Simulation summary

At the r²SCAN level, Al at the (11-22)[1-100] symmetric tilt grain boundary in hcp Ru (1.06 solute atoms per nm²) (remark: this method missed its lab check) shows a ΔE_seg of the lowest-energy segregation site vs. the most stable bulk Ru site (negative = favourable) of -0.31 eV.